Q: What does PET-OMat-S (machine-learned potential) give for CaMg2Cd2 [I4/mmm] (on the lattice of CaMg2Zn2) (remark: without LO-TO splitting)?
A: The highest-frequency Γ mode without LO–TO splitting is 287 cm-1.

Q: What does r2SCAN+D3(BJ)-ATM give for PdF4 [Fdd2, orthorhombic] (+1.6% isotropic strain within the (001) plane) (remark: without LO-TO splitting)?
A: The highest-frequency Γ mode without LO–TO splitting is 668 cm-1.